Calculated properties

We ran r2SCAN on a Zn atom (bonded to 4 O; 3.59 Å from the defect) at an O vacancy holding one H (charge -1; as H on metal; the missing O was bonded to 3 Ga; nearest metals Ga at 1.5 Å, Ga at 1.9 Å, Ga at 2.0 Å, Zn at 2.5 Å and Zn at 3.4 Å) in amorphous Ga-Zn-O with Ga:Zn = 1:2 (remark: such values missed their lab check; a learned potential made the glass; it may ionize in a larger cell; metals trap two of the electrons, and in HSE06 such forms are almost never as stable as charge +1; the sign means little, as η is near 1) and found that its quadrupole coupling C_Q of ⁶⁷Zn is 24.3 MHz and its field-gradient asymmetry η is 0.91.
When a Zn atom (bonded to 3 O and 1 H; to 4 O without the defect; 1.67 Å from the defect) at an O vacancy holding one H (charge +1; as H on metal; the missing O was bonded to 4 Zn; nearest metals Zn at 1.9 Å, Zn at 2.0 Å, Zn at 2.0 Å, Zn at 2.4 Å and Zn at 3.1 Å) in amorphous Ga-Zn-O with Ga:Zn = 1:5 is calculated with HSE06 on r²SCAN geometries (remark: such values missed their lab check; a learned potential made the glass), the quadrupole coupling C_Q of ⁶⁷Zn is -18.5 MHz.
We ran HSE06 on r²SCAN geometries on a Zn atom (bonded to 4 O at 1.95 to 2.10 Å) in amorphous In-Zn-O with In:Zn = 1:5 (defect-free, quenched sample 6) (remark: such values missed their lab check; a learned potential made the glass; the sign means little, as η is near 1) and found that its quadrupole coupling C_Q of ⁶⁷Zn is 16.9 MHz.
We ran LAK on r²SCAN geometries on a Zn atom (bonded to 5 O; to 4 O without the defect; 3.17 Å from the defect) at an O vacancy holding one H (charge -1; as H on metal; the missing O was bonded to 2 Ga and 1 Zn; nearest metals Ga at 1.4 Å, Zn at 1.9 Å, Ga at 2.3 Å, Ga at 3.0 Å and Zn at 3.4 Å) in amorphous InGaZnO4 (remark: such values missed their lab check; a learned potential made the glass; it may ionize in a larger cell; metals trap two of the electrons, and in HSE06 such forms are almost never as stable as charge +1) and found that its quadrupole coupling C_Q of ⁶⁷Zn is 20.7 MHz.
We ran r2SCAN on a Zn atom (bonded to 5 O at 1.89 to 2.27 Å) in amorphous In-Zn-O with In:Zn = 2:1 (defect-free, quenched sample 6) (remark: such values missed their lab check; a learned potential made the glass) and found that its quadrupole coupling C_Q of ⁶⁷Zn is -28.0 MHz and its field-gradient asymmetry η is 0.39.
We ran HSE06 on r²SCAN geometries on a Zn atom (bonded to 4 O; 3.80 Å from the defect) (the lower in coupling of 2 such) at an O vacancy holding one H (charge +1; as H on metal; the missing O was bonded to 2 In and 2 Zn; nearest metals Zn at 1.9 Å, In at 2.0 Å, Zn at 2.3 Å, In at 2.4 Å and Zn at 3.3 Å) in amorphous In-Zn-O with In:Zn = 1:2 (remark: such values missed their lab check; a learned potential made the glass) and found that its quadrupole coupling C_Q of ⁶⁷Zn is 25.5 MHz.
When a Zn atom (bonded to 4 O; 2.55 Å from the defect) (the higher in coupling of 2 such) at interstitial H (charge -1; as a hydroxyl; nearest metals Zn at 2.6 Å, Zn at 2.6 Å, In at 2.6 Å, In at 2.8 Å and In at 2.8 Å) in non-crystalline In–Ga–Zn oxide with [In]:[Ga]:[Zn] = 2:1:3 is calculated with HSE06 on r²SCAN geometries (remark: such values missed their lab check; a learned potential made the glass; it may ionize in a larger cell; metals trap two of the electrons, and in HSE06 such forms are almost never as stable as charge +1; includes a lasting rearrangement of the glass), the quadrupole coupling C_Q of ⁶⁷Zn is 22.0 MHz.
When a Zn atom (bonded to 4 O; 2.85 Å from the defect) at an O vacancy holding one H (charge +1; as H on metal; the missing O was bonded to 1 Ga and 2 Zn; nearest metals Zn at 2.0 Å, Ga at 2.1 Å, Zn at 2.3 Å, Ga at 2.9 Å and Ga at 3.2 Å) in amorphous Ga-Zn-O with Ga:Zn = 1:1 is calculated with HSE06 on r²SCAN geometries (remark: such values missed their lab check; a learned potential made the glass), the quadrupole coupling C_Q of ⁶⁷Zn is 20.5 MHz.